Simulation summary

formula	space group	system	theory	result
Ti2GaC MAX phase	P63/mmc	O substituting for C, 1 in 8	r2SCAN	cell length a 3.063 Å; cell length c 13.28 Å; mean dopant-site bond length (CN = 6) 2.116 Å; relative change in mean atomic volume -0.880 %
hexagonal LaRu2Ga3	P6/mmm	point defect Si(Ga), 1 in 18	r2SCAN	cell length a 5.525 Å; cell length c 4.047 Å; mean dopant-site bond length (CN = 8) 2.603 Å; relative change in mean atomic volume -0.223 %